an isolated W adatom on Ru(0001) with 25% Cr in the top layer was studied in transition-state theory on RPBE with PBEsol's prefactor (remark: not checked against measurements; the added element's arrangement is assumed), where its hopping rate per path in the easiest direction at 25 °C equals 0.0043 s⁻¹, its hopping rate per path in the easiest direction at 100 °C equals 4.0 s⁻¹, its hopping rate per path in the easiest direction at 250 °C equals 9700 s⁻¹ and its hopping rate per path in the easiest direction at 400 °C equals 730000 s⁻¹.
a single Bi adatom on one-layer MoTe2 was studied in transition-state theory on r²SCAN+rVV10 (remark: this method missed its lab check on barriers; only a scale, as the barrier is under 3 kT), where its hopping rate per path in the easiest direction at 25 °C equals 1.2e+11 s⁻¹, its hopping rate per path in the easiest direction at 100 °C equals 1.7e+11 s⁻¹, its hopping rate per path in the easiest direction at 250 °C equals 2.4e+11 s⁻¹ and its hopping rate per path in the easiest direction at 400 °C equals 3e+11 s⁻¹.
Within transition-state theory on r²SCAN+rVV10 with rev-vdW-DF2's prefactor, a single adsorbed yttrium atom on bare (0001)-oriented theta-TaN terminated by its tantalum plane (remark: this method missed its lab check on barriers; the program warned about an electronic state; the slab's magnetism may be an artefact) is found to have a hopping rate per path in the easiest direction at 25 °C of 1.5e+10 s⁻¹ and a hopping rate per path in the easiest direction at 100 °C of 3.8e+10 s⁻¹.
Within transition-state theory on r²SCAN+rVV10, Au/Mo(110) (single adatom, 1.5% biaxial tensile strain) (remark: not checked against measurements) is found to have a hopping rate per path in the easiest direction at 25 °C of 9e+07 s⁻¹, a hopping rate per path in the easiest direction at 100 °C of 5.6e+08 s⁻¹, a hopping rate per path in the easiest direction at 250 °C of 4.5e+09 s⁻¹ and a hopping rate per path in the easiest direction at 400 °C of 1.4e+10 s⁻¹.
a single Au adatom on Rh(111) was studied in transition-state theory on r²SCAN+rVV10 with PBEsol's prefactor (remark: this method missed its lab check on barriers; the slab's magnetism may be an artefact; only a scale, as the barrier is under 3 kT), where its hopping rate per path in the easiest direction at 250 °C equals 6.4e+10 s⁻¹ and its hopping rate per path in the easiest direction at 400 °C equals 1.2e+11 s⁻¹.
Within transition-state theory on RPBE with r²SCAN+rVV10's prefactor, one adsorbed Al atom on a (100)-oriented Cu substrate compressed by 1.5% along both in-plane directions (remark: not checked against measurements) is found to have a hopping rate per path in the easiest direction at 25 °C of 56000 s⁻¹, a hopping rate per path in the easiest direction at 100 °C of 2.3e+06 s⁻¹, a hopping rate per path in the easiest direction at 250 °C of 1.6e+08 s⁻¹ and a hopping rate per path in the easiest direction at 400 °C of 1.7e+09 s⁻¹.
Within transition-state theory on RPBE with r²SCAN+rVV10's prefactor, Au/Al(111) (single adatom, 1.5% biaxial tensile strain) (remark: not checked against measurements) is found to have a hopping rate per path in the easiest direction at 25 °C of 1.4e+10 s⁻¹ and a hopping rate per path in the easiest direction at 100 °C of 3.7e+10 s⁻¹.
Within transition-state theory on rev-vdW-DF2, an individual zinc atom adsorbed on TiN(111) with a full fluorine adlayer continuing the nitrogen sublattice (remark: the same calculation in r2SCAN+rVV10 missed its lab check on barriers; a barrier under about 0.01 eV isn't resolved; an idealized termination; the prefactor is assumed, and may be tenfold off; only a scale, as the barrier is under 3 kT) is found to have a hopping rate per path in the easiest direction at 25 °C of 6e+12 s⁻¹, a hopping rate per path in the easiest direction at 100 °C of 7.5e+12 s⁻¹, a hopping rate per path in the easiest direction at 250 °C of 1.1e+13 s⁻¹ and a hopping rate per path in the easiest direction at 400 °C of 1.4e+13 s⁻¹.
one adsorbed Mn atom on a (111)-oriented Pt substrate compressed by 3% along both in-plane directions was studied in transition-state theory on r²SCAN+rVV10 (remark: not checked against measurements), where its hopping rate per path in the easiest direction at 25 °C equals 1.6e+10 s⁻¹ and its hopping rate per path in the easiest direction at 100 °C equals 4.5e+10 s⁻¹.
Within transition-state theory on RPBE with r²SCAN+rVV10's prefactor, an Ag monomer on W(100) (remark: the same calculation in r2SCAN+rVV10 missed its lab check on barriers) is found to have a hopping rate per path in the easiest direction at 25 °C of 2.2e+07 s⁻¹, a hopping rate per path in the easiest direction at 100 °C of 2.1e+08 s⁻¹, a hopping rate per path in the easiest direction at 250 °C of 2.8e+09 s⁻¹ and a hopping rate per path in the easiest direction at 400 °C of 1.2e+10 s⁻¹.